Simulation summary

Bi3Te2S (P-3m1), Si substituting for Bi (next to 3 Bi), 1 in 18; r2SCAN+D3(BJ)-ATM (remark: doubtful: the moment doesn't fit the electron count, so bands are partly filled on this k-mesh); total spin moment per cell 0.556 μB; largest local spin magnetic moment μ_spin 0.098 μB
AgAsK2 (Cmcm), Mn_Ag center, with 12.5% manganese; r2SCAN; calculated maximum gap around the Fermi energy 0.636 eV; calculated E_LUMO − E_HOMO 0.416 eV
CNNbZr (P3m1), O_N center, with 11.1% oxygen; r2SCAN; a-axis lattice constant 3.135 Å; c 5.487 Å; average nearest-neighbor distance at the 6-coordinate dopant site 2.328 Å; lattice volume change on a per-atom basis 0.075 %
(1 0 1)-oriented Bi4Ti surface (P4/mcc), d_slab = 8.9 Å; PBEsol (remark: doubtful: the average over energy may be far from the value at the Fermi level itself, and can even change the other way); mean density of states in a window of roughly ±0.2 eV centred on EF 0.591 states/eV per atom
Ba2Bi2CaSr (P-4m2); vdW-DF2; cell volume per atom 43.9 A^3/atom
As3Be4Na (R-3m), O_i[0] center, supercell size: 32 atoms, reference: pure elements; PBEsol; E_f -2.25 eV
CuIn5S4Se4 (P-42m), Sb_Se center, 1-in-8 replacement; PBEsol; substitution energy E_sub 1.58 eV
Nb5Ga3, (101) film, about 11 Å thick, with Ta for the outermost Nb; PBEsol; mean density of states in a window of roughly ±0.2 eV centred on EF 0.896 states/eV per atom
Co2FeNi6 (P-1); HSE06; mean density of states in a window of roughly ±0.4 eV centred on EF 0.337 states/eV per atom; spin polarisation near the Fermi level -39.85 %; largest local spin magnetic moment μ_spin 3.312 μB
Mo3Se6Te2W (Pm), V_Te[0] center (next to 2 Mo and 1 W), supercell size: 24 atoms, reference: pure elements; HSE06 (remark: doubtful: it includes the strain energy of another functional's geometry); E_f 2.41 eV
InNTi2 (R-3m), Al_In center, 1-in-7 replacement; r2SCAN+SOC; substitution energy E_sub -0.13 eV
Np2Se5 (P42/nmc), (001) surface, 15.5 Å film; PBEsol; mean density of states in a window of roughly ±0.2 eV centred on EF 2.294 states/eV per atom; spin polarisation near the Fermi level 94.52 %
AlGa5In2P8 (P3m1); HSE06; calculated maximum gap around the Fermi energy 1.555 eV; calculated E_LUMO − E_HOMO 1.555 eV
Al3InO8Zn2 (R-3m), Zn_Al[0] center, supercell size: 28 atoms, reference: pure elements; r2SCAN; E_f 6.05 eV
(1 0 0)-oriented FH2K3 surface (Immm), d_slab = 7.7 Å; LDA (remark: doubtful); calculated bandgap energy 3.04 eV
tricalcium silicate (P63mc), V_Ca[0] center, cell size N_atoms = 36; r2SCAN; largest local spin magnetic moment μ_spin 0.596 μB
NaZrS2 (R-3m), (11-20) surface, 5.4 Å film; PET-OMat-S (machine-learned potential); γ_surf 0.71 J/m²
Sr2NF (Fd-3m), (001) surface, 7.9 Å film; r2SCAN; conduction band minimum below the vacuum level 1.41 eV
MgS4Se4Zn7 (P1), V_Se[0] center (site 2 of 4), cell size N_atoms = 32; r2SCAN; mean radial displacement of the defect's first coordination shell (positive outward) -0.268 Å; maximum atomic displacement in the host lattice 0.806 Å
Fr4CuBr3 (Cmmm); r2SCAN; ΔHf -1.37 eV atom⁻¹
(1 0 0)-oriented Al3Cu8 surface (C2/m), d_slab = 8.0 Å; LDA (remark: doubtful: it includes the strain energy of another functional's geometry); γ_surf 2.06 J/m²
NTiZr2 (Immm), H_i[0] center, cell size N_atoms = 36; HISS; mean density of states in a window of roughly ±0.4 eV centred on EF 0.399 states/eV per atom
AsFr4Pd2Sb (Amm2); PBEsol; calculated bandgap energy 0.00 eV
Ba2Ca4Sr3 (C2/m), V_Sr[0] center (next to 3 Ba, 7 Ca and 2 Sr), supercell size: 36 atoms, reference: pure elements; PET-OMAD-S (machine-learned potential); E_f 0.87 eV
Li4SnPbI8 (P-1); PBEsol; average nearest-neighbor distance around Pb (CN = 6) 3.198 Å
(11-20)-oriented CoNbRu surface (P63/mmc), d_slab = 8.4 Å; HISS; mean density of states in a window of roughly ±0.2 eV centred on EF 0.507 states/eV per atom
PdGeTe (P213), neutral Ge-on-Te antisite, 24-atom cell, from the pure elements; r2SCAN; E_f 0.96 eV
I2RbTl (R3m); r2SCAN+SOC; electron band mass 0.46 mₑ
C2GeSi5 (P3m1), N_C center (next to 4 Si), 1-in-8 replacement; PBEsol; substitution energy E_sub -0.30 eV
AuBi2CuTe6 (Cm); HSE06; calculated density 7.167 g/cm^3; mean nearest-neighbour (NN) spacing 2.750 Å; a-axis lattice constant 19.91 Å; unit cell dimension b 4.517 Å; c 7.443 Å; cell angle beta (conventional cell) 90.02 degrees
La2PtAs2 (P63/mmc), (10-10) surface, 11.3 Å film; GAM; calculated bandgap energy 0.00 eV
MgCoSn (P4/nmm); PBEsol; a-axis lattice constant 4.135 Å; c 6.233 Å; calculated density 6.294 g/cm^3; mean nearest-neighbour (NN) spacing 2.615 Å; average nearest-neighbor distance around Co (CN = 12) 2.736 Å